Ru2W (I41/amd, No. 141) by DFT (PBEsol) => elastic constant C33 467.0 GPa, elastic constant C44 169.0 GPa, Poisson's ratio (Hill average) 0.312, longitudinal speed of sound in a polycrystal 5.902 km/s, transverse speed of sound in a polycrystal 3.085 km/s, elastic Debye temperature 424.8 K
Al2S2Se (C2/m, No. 12) by r2SCAN+D3(BJ) => hole mass (harmonic mean over directions) 0.656 m_e
Cd3S2Te (P63mc, No. 186), (10-10)-oriented surface, d_slab = 3.7 Å by DFT (PBEsol) => calculated band gap 1.4 eV
PdTiSi (Pnma, No. 62), (001)-oriented surface, d_slab = 14.7 Å by HISS => calculated band gap 0.0 eV
SrP4 (P21/c, No. 14), neutral P vacancy (4-fold site), 30-atom host supercell, P-rich regime by PET-OMat-S+D3(BJ) (machine-learned potential) => formation energy 1.0 eV
lithium zinc orthogermanate (Pmn21, No. 31), neutral Li vacancy, relative to the pure elements, supercell of 32 atoms by r2SCAN+D3(BJ) => formation energy 6.0 eV
triiron aluminide (I4/mmm, No. 139), (100)-oriented surface, d_slab = 10.0 Å by DFT (r2SCAN) => net magnetic moment 1.8 μB per atom
PtCo6Ir (Pmmm, No. 47), neutral Co on the Ir site, supercell size: 32 atoms by DFT (r2SCAN) => density of states within about 0.4 eV of the Fermi level 0.906 states/eV per atom, spin polarisation near the Fermi level -63.41 %, net spin moment of the cell 50.86 μB, largest spin moment on one atom 2.000 μB